First-principles data

1. TiO₂ crystallized in the anatase phase, (001) layer biaxially strained by -0.5%, I41/amd space group: r2SCAN+rVV10 (remark: not checked against measurements) VBM O fraction 0.98, normalized projection of the CBM onto Ti atoms 0.98
2. a (001) superlattice of rutile TiO2 and SiO2, 2 and 2 cation planes in turn, stress-free, space group P-421m: r2SCAN+rVV10 (remark: not checked against measurements) VBM O fraction 0.99, normalized projection of the CBM onto Ti atoms 0.89, normalized projection of the CBM onto O atoms 0.07